First-principles data

Q: What does r2SCAN+rVV10 give for a boron-for-tellurium substitution in alpha-As2Te3 (4i site, CN = 3 (As), mean d = 2.80 Å) (remark: this charge state isn't settled)?
A: The shortest B–As separation, defect charge +3 is 2.03 Å, the B dopant offset from the lattice site at q = +3 is 2.63 Å, the shortest B–As separation, defect charge +1 is 2.03 Å and the B dopant offset from the lattice site at q = +1 is 2.49 Å.